Calculated properties

Task: estimate the HSE06 result for Si_Ga-H complex near the a-SiO₂/a-InGaZnO₄ interface (2.5 Å into the amorphous InGaZnO4 from interface 1) (remark: one site in one model).
Answer: total spin magnetisation in charge state +2 0.00 μ_B

Task: estimate the HSE06 result for Sb substitutional at the W site of freestanding single-layer 2H-WS₂ (remark: such sites, shapes and spins missed their lab check).
Answer: total magnetic moment (spin only) in charge state -1 0.0 μ_B, shortest Sb–S interatomic distance at charge -1 2.51 Å, Bader charge on Sb (q = -1) 1.64 e, total magnetic moment (spin only) in charge state -2 1 μ_B, shortest Sb–S interatomic distance at charge -2 2.57 Å and Bader charge on Sb (q = -2) 1.46 e

Task: estimate the HSE06 result for Y on Mo's site in free-standing monolayer 2H-MoS2 (remark: such sites, shapes and spins missed their lab check).
Answer: total magnetic moment (spin only) in charge state -2 1 μ_B, shortest Y–S interatomic distance at charge -2 2.60 Å and Bader charge on Y (q = -2) 1.76 e

Q: What does HSE06 give for defect complex of an oxygen vacancy and an added nitrogen atom near the a-Al₂O₃/a-InGaZnO₄ heterointerface (1.6 Å into the amorphous InGaZnO4 from interface 2) (remark: one site in one model)?
A: The total spin magnetisation in charge state 0 is 1 μ_B, the distance from the N atom to its nearest bonded neighbor, Zn, in the 0 charge state is 1.887 Å, the atomic charge of N in the intrinsic atomic orbital basis, charge state 0 is -1.05 e and the largest Hirshfeld atomic magnetic moment, on N, in charge state 0 is 0.74 μ_B.